Computed values

Tl4Si2Te5Se (No. 4), temperature: 300 by r2SCAN+rVV10 → largest eigenvalue of κ_lat (r2SCAN, phonon BTE, T = 300 K) 0.27 W/(m·K), r2SCAN-BTE orientationally averaged lattice thermal conductivity at 300 K in the isotopically pure limit 0.23 W/(m·K), four-phonon contribution to the total scattering rate of heat-carrying phonons at 300 K (BTE, r2SCAN) 22.5 %, mean free path above which phonons carry half of the heat at 300 K (Boltzmann transport, r²SCAN) 10.0 nm, lattice thermal conductivity along the a axis at 300 K from the Boltzmann transport equation with r2SCAN 0.26 W/(m·K), lattice thermal conductivity along the b axis at 300 K (BTE, r2SCAN) 0.19 W/(m·K)
La6AgIn3Se14 (P3), temperature: 300 by r²SCAN → largest eigenvalue of κ_lat (r2SCAN, phonon BTE, T = 300 K) 0.61 W/(m·K), r2SCAN-BTE orientationally averaged lattice thermal conductivity at 300 K in the isotopically pure limit 0.55 W/(m·K), four-phonon contribution to the total scattering rate of heat-carrying phonons at 300 K (BTE, r2SCAN) 14.0 %, mean free path above which phonons carry half of the heat at 300 K (Boltzmann transport, r²SCAN) 21.3 nm, lattice thermal conductivity along the a axis at 300 K from the Boltzmann transport equation with r2SCAN 0.51 W/(m·K), lattice thermal conductivity along the b axis at 300 K (BTE, r2SCAN) 0.51 W/(m·K)
TlAcO3 (No. 11) by r²SCAN → largest eigenvalue of κ_lat (r2SCAN, phonon BTE, T = 300 K) 6.77 W/(m·K)
Ra3GaN3 (No. 14) by r²SCAN → largest eigenvalue of κ_lat (r2SCAN, phonon BTE, T = 300 K) 1.30 W/(m·K)